Calculated properties

r2SCAN+rVV10 run on an antiparallel bilayer of GaSe-type AlS on PtS2 with its upper layer shifted 5/12 of the cell's long diagonal from AbC CbbC stacking, sites lettered from the bottom, anions in capitals, strained to a common lattice, AbC AccA is at 1/3 (remark: not checked against measurements) finished: energy relative to AbC AccA stacking = 8.86 meV per unit cell, interlayer distance between facing atomic planes = 3.174 Å, potential step (top vacuum minus bottom vacuum) = 188.2 mV
r2SCAN+rVV10 run on bilayer of GaSe-type Ga2SSe (S-Ga-Ga-Se from the bottom) on SnS2 with its upper layer shifted 1/6 of the cell's long diagonal from AbC CbbC stacking, site letters ordered from the bottom, upper-case letters for anions, strained to a shared in-plane lattice, AbC AccA configuration at 1/3 (remark: not checked against measurements) finished: energy relative to AbC AccA stacking = 44.28 meV per unit cell, interlayer distance between facing atomic planes = 3.507 Å, potential step (top vacuum minus bottom vacuum) = 239.4 mV